crystal; space group; method; result; experiment
CaGeAs; Cmcm; r²SCAN; magnetic moment per atom 0.00 μ_B/atom; -
Ir4HgP12; Im-3; r²SCAN; magnetic moment per atom 0.00 μ_B/atom; -
CuAg5Al2; P4/mmm; r2SCAN+rVV10; magnetic moment per atom 0.00 μ_B/atom; -
BAsO3; Cc; r2SCAN, of the electrons alone, at long wavelengths; "refr. index 1.714; birefringence magnitude 0.196"; -
Ba2LaInN; Cmcm; r²SCAN; Fermi velocity (RMS average) 2.86 10⁵ m/s; -
Y2MgSe4; P2/m; r2SCAN+rVV10; "theoretical density 4.79 g/cm³; energy relative to the most stable decomposition products 46 meV per atom; cohesive energy (E_coh) 4.98 eV/atom"; -
Li2HfF6; P-31m; HSE06; calculated minimum direct energy gap 10.02 eV; -
TlGe3AsSe5; P1; r2SCAN+rVV10; volume per atom 26.7 Å^3/atom; -
zinc-blende BP; F-43m; HSE06, of the electrons alone, at long wavelengths; "birefringence magnitude 0.000; refr. index 2.890"; refractive index = 3.3 (at 496 nm, 298 K, Brewster angle)
RbAgAu2Te2; C2/m; r2SCAN+rVV10; "lowest optical phonon frequency 30 1/cm; highest zone-centre vibrational frequency including the LO shift 215 1/cm; Rb vibrational wavenumber (in phase with its own images) 67 1/cm"; -
Yb3Mg; Pm-3m; PBEsol; "constant-volume pressure rise per kelvin at 300 K from DFT-PBEsol 1.37 MPa/K; absolute value of the thermal pressure coefficient at 300 K (PBEsol) 1.37 MPa/K"; -
NaAgTa2O6; R3; r²SCAN; E_f -2.56 eV/atom; -